{"formula": "the fifth intermediate in the aqueous cleavage of the Si-N bond of Si(NH2)F2-N(SiH3)2 (a cluster model of silicon nitride) by water (helped by H3PO4)", "case": "3 further explicit waters, etchant at 1 mol/L, associative path; at this point: adduct", "xc": "B3LYP-D4/C-PCM", "Si(central)–N(leaving) bond length [angstrom]": 1.942, "Si–O bond distance (new bond) [angstrom]": 1.614, "angle subtended at the central atom by the added group and the leaving group [degrees]": 97}
{"formula": "third intermediate in the aqueous cleavage of the Si-N bond of Si(NHSiH3)2(OH)-NHSiH3 (a cluster model of silicon nitride) by water (helped by NH3)", "case": "3 further explicit waters, etchant at 1 mol/L, associative path; at this point: adduct", "xc": "B3LYP-D4/C-PCM", "Si(central)–N(leaving) bond length [angstrom]": 2.110}
{"formula": "third transition state in the aqueous cleavage of the Si-N bond of Si(NH2)2(OH)-NHSiH3 (a cluster model of silicon nitride) by two HF", "case": "3 further explicit waters, etchant at 1 mol/L, its parts already together, associative path; at this point: Si-F forms", "xc": "B3LYP-D4/C-PCM", "Si(central)–N(leaving) bond length [angstrom]": 1.711, "imaginary-mode frequency νi (magnitude) [cm^-1]": 67, "length of the partially formed Si-F bond [angstrom]": 2.794, "∠(forming bond, bond to LG) [degrees]": 178}
{"formula": "third transition state for H3PO4-assisted hydrolysis of the Si–N bond in the silicon nitride cluster model Si(NH2)3-NHSi(OH)3 in aqueous solution", "case": "3 further explicit waters, etchant at 1 mol/L, associative path; at this point: 2 H transfers", "xc": "B3LYP-D4/C-PCM", "Si(central)–N(leaving) bond length [angstrom]": 1.710, "imaginary-mode frequency νi (magnitude) [cm^-1]": 1238}